Formula & Symmetry & Theory & Cell volume per atom [Å³/atom] \\
\hline
Ga$_{4}$Al$_{2}$P$_{5}$Sb & P3m1 & GFN1-xTB (tight binding) & 22.7 \\